AcPt$_{3}$ (Pm-3m) by GGA-PBEsol -> net magnetic moment μ 0.00 μ_B/atom
BaMo$_{2}$P$_{2}$ (Immm) by r²SCAN -> net magnetic moment μ 0.00 μ_B/atom
HgO$_{2}$Pt (C2/m) by optB86b-vdW -> net magnetic moment μ 0.00 μ_B/atom
LiTlSe (P4/nmm) by r²SCAN -> net magnetic moment μ 0.00 μ_B/atom
CuIn$_{5}$Se$_{8}$ (P-4) by r²SCAN -> net magnetic moment μ 0.00 μ_B/atom
BaCl$_{8}$Pb$_{3}$ (Pm) by r2SCAN+rVV10 -> net magnetic moment μ 0.00 μ_B/atom
KZrS2 (R-3m) by r2SCAN+rVV10 -> net magnetic moment μ 0.00 μ_B/atom
CdNb$_{2}$ (Fmmm) by r2SCAN+rVV10 -> net magnetic moment μ 0.00 μ_B/atom
Br$_{2}$Hg (P4$_{2}$/mnm) by r2SCAN+rVV10 -> net magnetic moment μ 0.00 μ_B/atom
Ca$_{2}$CuO$_{3}$ (Immm) by r2SCAN+rVV10 -> net magnetic moment μ 0.00 μ_B/atom
H$_{5}$Na$_{2}$Pd (P4/mmm) by r²SCAN -> net magnetic moment μ 0.00 μ_B/atom
H$_{2}$La$_{3}$S$_{2}$ (R-3m) by r²SCAN -> net magnetic moment μ 0.00 μ_B/atom
m-GaTe by r2SCAN+rVV10 -> net magnetic moment μ 0.00 μ_B/atom
KMo$_{2}$NaO$_{7}$ (P2$_{1}$) by r2SCAN+rVV10 -> net magnetic moment μ 0.00 μ_B/atom
Ge$_{2}$Rh$_{2}$Y (I4/mmm) by r²SCAN -> net magnetic moment μ 0.00 μ_B/atom
CdF$_{3}$K (R-3c) by vdW-DF3-opt2 -> net magnetic moment μ 0.00 μ_B/atom
double perovskite Ba$_{2}$LuNbO$_{6}$ by HSE06 -> net magnetic moment μ 0.00 μ_B/atom
CaH$_{8}$La$_{3}$ (Pm-3m) by r²SCAN (remark: the magnetic order is undecided) -> net magnetic moment μ 0.00 μ_B/atom
spinel Cr$_{2}$O$_{4}$Zn by r2SCAN+U -> net magnetic moment μ 0.00 μ_B/atom
CdRbScSe$_{3}$ (Cmcm) by r2SCAN+rVV10 -> net magnetic moment μ 0.00 μ_B/atom
Cd$_{4}$CsI$_{3}$Sb$_{2}$ (P-4m2) by r2SCAN+rVV10 -> net magnetic moment μ 0.00 μ_B/atom
GdH$_{2}$Ir (P6$_{3}$/mmc) by r²SCAN (remark: the magnetic order is undecided) -> net magnetic moment μ 1.75 μ_B/atom
Mg$_{3}$NNbO$_{4}$ (P1) by r²SCAN -> net magnetic moment μ 0.00 μ_B/atom
AlLiMgPt (F-43m) by r²SCAN -> net magnetic moment μ 0.00 μ_B/atom